{"formula": "Hf2SiGeO8", "sg": "I-4m2", "xc": "hybrid DFT (HSE06)", "energy of mixing from HfSiO4 and HfGeO4 in the I41/amd structure [meV/atom]": 5.982}